Calculated properties

Calculations on ordered Ga0.25Al0.75Sb (space group I-42m, no. 121) with r2SCAN+rVV10 yield a total magnetic moment per atom of 0.00 μ_B/atom.
Calculations on Pb3Y8Bi5Te24 (space group Cm) with r2SCAN+rVV10 yield a total magnetic moment per atom of 0.00 μ_B/atom.
With r2SCAN+rVV10, we obtain for Sr3Cl2F4 (space group Amm2, no. 38) a total magnetic moment per atom of 0.00 μ_B/atom.
With r2SCAN, we obtain for Y3InAs2Te2 (space group R3m, no. 160) a total magnetic moment per atom of 0.00 μ_B/atom.
Calculations on NiAl3Si2O10 (space group Pnn2) with r2SCAN yield a total magnetic moment per atom of 0.06 μ_B/atom.
Calculations on ordered In0.875Al0.125As (space group P2_13, no. 198) with r2SCAN+rVV10 yield a total magnetic moment per atom of 0.00 μ_B/atom.
Calculations on Rb2HfF6 (space group P-3m1, no. 164) with r2SCAN yield a total magnetic moment per atom of 0.00 μ_B/atom.
With r2SCAN+rVV10, we obtain for ZnNiP2S6 (space group C2, no. 5) a total magnetic moment per atom of 0.00 μ_B/atom.